[PBEsol] In₃GaAl₄Sb₃As₅ in Pm, no. 6 (remark: doubtful: the gap is so narrow that the bands may be inverted): electron effective mass = 0.03 mₑ
[HSE06] Zr₂CoGa (100) surface in P2₁/m, no. 11, 10.2 Å film: calculated bandgap = 0.00 eV
[rev-vdW-DF2] Hf₃ZrS₅Te₃ in P3m1, no. 156, neutral tellurium on the sulfur site (site 1 of 5), 48-atom cell: mean density of states in a window of roughly ±0.4 eV centred on EF = 0.229 states/eV per atom
[SevenNet-0+D3(BJ) (machine-learned potential)] CdPbHg6Se8 in Pm: maximum phonon frequency at Γ (simulation cell) = 175.0 cm^-1, mixing enthalpy with respect to Pmn21 CdHg₃Se₄ and Pmn21 PbHg₃Se₄ = 1.621 meV/atom
[HSE06] Ba₄PtPdBr₂ in P2/m, no. 10, neutral bromine self-interstitial, 32-atom cell, from the pure elements (remark: doubtful: it includes the strain energy of another functional's geometry): defect formation energy = -2.20 eV
[r2SCAN+rVV10] Na2PtSe2 in Cmc21, (100) surface, 7.4 Å film: IP = 4.21 eV
[PBEsol] Mg₂InRu₃Co₆C₃ in C2/m, no. 12: calculated bandgap = 0.00 eV
[vdW-DF2] half-Heusler TiNiSb, bismuth substituting for antimony, 1 in 8: mean density of states in a window of roughly ±0.4 eV centred on EF = 1.515 states/eV per atom
[WC] K₂Ti₂O₅ in C2/m, no. 12, nitrogen substituting for oxygen (next to 1 Ti), 1 in 20 (remark: doubtful: it includes the strain energy of another functional's geometry): substitutional energy = 5.21 eV
[SCAN+rVV10] Ga₅BAs₆ in Cm, no. 8, neutral lithium interstitial, 72-atom cell, from the pure elements (remark: doubtful: it includes the strain energy of another functional's geometry): defect formation energy = 0.00 eV
[PBEsol] SnSi₅CGe₅ in Pmm2, no. 25: mean density of states in a window of roughly ±0.4 eV centred on EF = 0.152 states/eV per atom
[r2SCAN+D3(BJ)-ATM] vacancy-ordered double perovskite Rb₂PdBr₆ (110) surface, 10.9 Å film: surface energy = 0.20 J m⁻²